{"formula": "Y-doped GaN (P63mc, 6.25% of Ga sites substituted, 2.7×10²¹ cm⁻³)", "case": "periodic dopants in the neutral charge state, lattice vectors of the r2SCAN-relaxed undoped host, spin-orbit effects omitted", "xc": "TASK on r2SCAN geometries", "remark": "not checked against measurements", "number of free carriers each dopant contributes to the host bands": 0.00}
{"formula": "amorphous oxide of In and Ga in the atomic ratio 1:5", "case": "O atom (bonded to 3 Ga; 2.68 Å from the defect) (the lower in coupling of 2 such) at an O vacancy holding two H (charge 0; as two H on metals; the missing O was bonded to 3 Ga; nearest metals Ga at 1.9 Å, Ga at 2.0 Å, Ga at 2.1 Å, Ga at 3.7 Å and Ga at 3.9 Å)", "xc": "r2SCAN", "remark": "such values missed their lab check; a learned potential made the glass", "¹⁷O quadrupolar coupling constant C_Q [MHz]": 3.67, "asymmetry parameter of the nuclear quadrupole interaction": 0.49}
{"formula": "bare W(110)", "case": "surface W atom (bonded to 10 W, and to Si and Cl of the adsorbate; 0.1 Å above the adsorbate-free surface's top heavy atom) beside reacted SiH3Cl (split into SiH3 (on W) and Cl (on W)), coverage 0.88 per nm²", "xc": "r2SCAN ΔSCF on r2SCAN+rVV10 geometries", "remark": "its lab check passed, but had no case like this; other products may be lower", "W 4f7/2 binding energy (referenced to the Fermi level, calibrated to one measured line) [eV]": 31.22, "W 4f7/2 core-level shift with respect to the substrate line [eV]": -0.17, "initial-state W 4f7/2 chemical shift referenced to the substrate signal [eV]": -0.05, "final-state (screening) contribution to the W 4f7/2 binding energy shift from the substrate line [eV]": -0.12}
{"formula": "amorphous oxide of In and Zn in the atomic ratio 1:5", "case": "O atom (neighbours Zn at 1.98 Å (which has 4 O), Zn at 2.01 Å (4 O), Zn at 2.02 Å (4 O), Zn at 2.14 Å (4 O), Zn at 2.24 Å (4 O); 2.37 Å from the defect) at an O vacancy (charge +2; the missing O was bonded to 4 Zn; nearest metals Zn at 1.7 Å, Zn at 2.4 Å, Zn at 2.7 Å, Zn at 2.9 Å and In at 3.1 Å), smeared by 1 eV, energy axis anchored to the peak position measured for ZnO", "xc": "r2SCAN with half a core hole", "remark": "not checked against measurements; a learned potential made the glass; includes a lasting rearrangement of the glass", "O K-edge σ_abs at peak 1 of 2 [Mb]": 1.27, "σ_abs at O K-edge peak 2 of 2 [Mb]": 0.55}